RPBE//r2SCAN+rVV10 predicts that the etch step (*O)3SiH + H2O(g) → (*O)2SiH(OH) + *OH (H2O breaking the Si-O back bond) on Si-H-terminated α-cristobalite SiO2(101) with 4.9 Si-H nm⁻² (1.63 nm² surface cell) (remark: r2SCAN+rVV10 missed its lab check on barriers) has a barrier height ΔE‡ above the adsorbed pre-reaction complex of 1.47 eV, a barrier height relative to the separated reactants of 1.56 eV, a reverse barrier of 0.58 eV and an overall energy barrier (largest rise from any state to a later one) of 1.56 eV.